First-principles data

[r²SCAN+rVV10 on rev-vdW-DF2 geometries] clean Cu(100) single-crystal surface, ordered monolayer of the phosphonic acid C2H7O3P (R-PO(OH)2 → RPO3H* + ½ H2, R = ethyl), surface density 4.51 molecules per nm², 2 in each cell (remark: this kind of calculation missed its lab check; such changes were mostly too negative): change in work function on coating = -1.38 eV
[rev-vdW-DF2] bare α-Al2O3(0001), ordered monolayer of the carboxylic acid C12H22O2 (R-COOH → RCOO* + H*, R = undec-10-enyl, H* on a surface anion), 5.11 molecules per nm², 1 per cell (remark: this kind of calculation missed its lab check; such changes were mostly too negative): change in work function on coating (the step in the vacuum level, with no band bending) = -0.04 eV